Calculated properties

r²SCAN run on amorphous InGaZnO4 of low density (5.24 g/cm³), In atom (neighbours O at 2.09, 2.10, 2.15, 2.18 and 2.22 Å; nearest metal Zn at 3.21 Å; 3.49 Å from the defect) at an O vacancy holding one H (charge 0; as H on metal; the missing O was bonded to 2 In and 1 Zn; nearest metals In at 1.8 Å, In at 1.9 Å, Zn at 2.2 Å, Zn at 2.5 Å and In at 3.5 Å) (remark: not checked against measurements; a learned potential made the glass; this method's Ga and In couplings were 30 to 70% too small in two measured radicals; the isotropic part lacks core polarization; this form is never the stable one in HSE06) finished: isotropic ¹¹⁵In hyperfine coupling = 63.1 MHz, principal ¹¹⁵In hyperfine value (smallest in size) = 62.1 MHz, principal ¹¹⁵In hyperfine value (middle in size) = 62.8 MHz, principal ¹¹⁵In hyperfine value (largest in size) = 64.4 MHz
r²SCAN run on Mg-doped polar orthorhombic HfO2 (Pca2₁) with Mg on 3.12% of cation sites and charge-compensating vacancies on 1.56% of O sites, stress-free, one quasi-random Hf31MgO63 cell (remark: not checked against measurements) finished: lattice constant a = 5.239 Å, lattice constant b = 5.028 Å, lattice constant c = 5.070 Å
rev-vdW-DF2 run on SiH3F* on Mo(110) (remark: this method missed its lab check on binding energies) finished: harmonic free energy of adsorption at 10 Pa (200 °C) = -1.31 eV, harmonic free energy of adsorption at 10 Pa (300 °C) = -1.06 eV, harmonic free energy of adsorption at 10 Pa (400 °C) = -0.81 eV
a collision-limit estimate on PBE0-D3(BJ) run on gas-phase reaction [AlMe2(OMe)]2 → 2 AlMe2(OMe) (remark: not checked against measurements) finished: log10 of an upper bound on the high-pressure rate constant in s⁻¹ (200 °C) = -6.4, log10 of an upper bound on the high-pressure rate constant in s⁻¹ (300 °C) = -1.8, log10 of an upper bound on the high-pressure rate constant in s⁻¹ (400 °C) = 1.4
r2SCAN with semicore states run on amorphous phase of In-Ga-Zn-O with 5:1:6 cation stoichiometry, 6 Ga atoms, defect-free, quenched sample 1 (remark: such values missed their lab check; a learned potential made the glass) finished: mean size of the quadrupole coupling C_Q of ⁷¹Ga (over all) = 20.1 MHz, mean size of the quadrupole coupling C_Q of ⁷¹Ga (over the 5 bonded to 4 O) = 19.3 MHz
HSE06+D3(BJ)//r2SCAN+rVV10 run on Ru_6 cluster supported on a WSe2 monolayer, lowest form found, unreacted with the surface (remark: the same calculation in r2SCAN+rVV10 missed its lab check; rests on an intact structure that is metastable against reacting with the surface; its magnetic state differs between methods) finished: energy to split into adsorbed clusters of 4 and 2 atoms = 3.71 eV
HSE06 on r2SCAN+rVV10 geometries run on wurtzite Al0.75Sc0.25N doped with 8.33% Ga on the cation sites, (0001) film at -2% biaxial strain, one quasi-random Al32Sc12Ga4N48 cell, lowest unconstrained path found for polarization reversal in 48 formula units (remark: not checked against measurements) finished: switching barrier = 79.8 meV per formula unit
r²SCAN run on normal-density amorphous SiO2 prepared by bond switching with a single Al interstitial, charge +1, mean over cells' lowest sites (remark: the glass is a bond-switching model) finished: Bader charge of Al = 2.59 e, net spin moment = 0 μB
r2SCAN+rVV10 run on InMe3 adsorbed on hydroxylated anatase TiO2(001), with 4.7 terminal OH per nm², coverage 0.78 per nm², intact (remark: the real surface's reconstruction is left out) finished: shortest bond from adsorbate In to surface O = 2.35 Å, largest change in In-C bond length on adsorption = 0.018 Å
PBEsol on r2SCAN geometries run on bare Ru(0001) slab, one impact of a neutral 5 eV F atom, incident along the normal, aimed at a point 0.1 Å from the highest Ru atom, on a line that passes 0.10 Å from Ru at the top and 1.48 Å from Ru 2.0 Å below the top, slab at 0 K, at the moment of the greatest force on the projectile (remark: not checked against measurements; one trajectory, not a mean) finished: potential energy (relative to the slab at rest and the projectile far away) = 3.14 eV
optB88-vdW//rev-vdW-DF2 run on OCHNCO* on Cu(111) (remark: the same calculation in rev-vdW-DF2 missed its lab check) finished: adsorption energy (negative if bound) = -0.89 eV, formation energy (against H2O(g), CH4(g), NH3(g) and H2(g)) = 4.07 eV
r²SCAN run on ullmannite-type PdSbSe, r2SCAN structure finished: ballistic conductance per area (across the (001) plane) = 0.301 ×10¹⁵ S/m², ballistic conductance per area (across the (110) plane) = 0.283 ×10¹⁵ S/m², ballistic conductance per area (across the (111) plane) = 0.285 ×10¹⁵ S/m²
HSE06 (relaxed in HSE06) run on F on O's site in amorphous Ga-Zn oxide (Ga:Zn = 2:1), at an O site originally bonded to Ga at 1.86 Å, Ga at 1.92 Å, Ga at 2.02 Å, Fermi level at the conduction band minimum, against ½F2 and ½O2 (remark: a learned potential made the glass; not checked against measurements; one site in one model) finished: formation energy (charge +1) = -0.25 eV, formation energy (charge -1) = -0.24 eV
r2SCAN+rVV10 run on 4H-SiC(0001), with one H on each top Si atom, etch step (*C)3SiH + H2O(g) → (*C)2SiH(OH) + *CH (H2O breaking the Si-C back bond), 0.98 nm² cell (remark: on the hexagonally stacked one of this polytype's two terraces) finished: highest occupied level of the slab (before the step, relative to vacuum) = -6.14 eV, lowest unoccupied level of the slab (before the step, relative to vacuum) = -3.29 eV, change in the cell's outward dipole (at the transition state, from the surface before the step) = 0.24 e Å
transition-state theory on ωB97M-V//r2SCAN+rVV10 run on a-Si3N4 with 4.3 NH2/nm² and 4.3 NH/nm², reaction N-H* + HfCl4 → N-HfCl3* + HCl at a full inhibitor layer of trichloro(propyl)silane (bound by Si(nPr)Cl3 + H* → SiC3H7Cl2* + HCl; 2.6 per nm²), 1.16 nm² cell, gas at 10 Pa (remark: not checked against measurements; an unconfirmed saddle; its edge-sharing tetrahedra may be unusually reactive; one patch of a glass that a learned potential made; the slab has a lower form; with estimated vibrations) finished: log10 of the net rate per site in s⁻¹, ignoring competing reactions (150 °C) = -17.0, log10 of the net rate per site in s⁻¹, ignoring competing reactions (250 °C) = -14.1, log10 of the net rate per site in s⁻¹, ignoring competing reactions (350 °C) = -12.1
r2SCAN+rVV10//rev-vdW-DF2 run on TiBr4* → TiBr3* + Br* on Si-terminated C54-TiSi2(111) with 10.3 Cl/nm² preadsorbed, 1.36 nm² cell (remark: the same calculation in rev-vdW-DF2 missed its lab check on clean surfaces' barriers; the layer has a lower arrangement that the search missed; the saddle has no imaginary mode on a rigid slab; the surface itself rearranges; counts from the reactant's rearranged layer; the top may be too high, as its layer is in a higher form than the reactant's; may include a further rebuilding of the surface; it binds differently on the clean surface) finished: energy of the transition state less that on the clean surface, both relative to the gas = 1.31 eV